With HSE06, we obtain for a neutral iron-site vacancy in SrAcFeO4 (space group I4mm, no. 107) (supercell of 35 atoms) a total magnetization of the cell of 17 μ_B and a largest atomic spin magnetic moment of 3.570 μ_B.